DFT results

Q: What does r2SCAN+rVV10 give for MgSi30As34 in C2/m?
A: The volume is 22.6 Å³ per atom.

Q: What does r2SCAN+rVV10 give for In15MnTe7Se16Br in Cm?
A: The volume is 33.8 Å³ per atom.

Q: What does PBEsol give for thulium gallium telluride (Tm4GaTe3) in P2/c?
A: The volume is 26.4 Å³ per atom.

Q: What does r2SCAN+rVV10 give for BiAc2LaO4Te2 in Cm?
A: The volume is 23.0 Å³ per atom.

Task: estimate the r2SCAN result for cesium nickel platinum germanide (Cs2NiPt3Ge4) in I212121.
Answer: volume 25.4 Å³ per atom

Task: estimate the r2SCAN+rVV10 result for copper aluminum fluoride (CuAlF6) in C2/m.
Answer: volume 10.9 Å³ per atom

Task: estimate the r2SCAN result for lithium calcium ruthenium silicide (Li2CaRuSi) in P4/nmm.
Answer: volume 21.2 Å³ per atom

Task: estimate the HSEsol result for CuLiKCsTe2 in P-4m2.
Answer: volume 29.7 Å³ per atom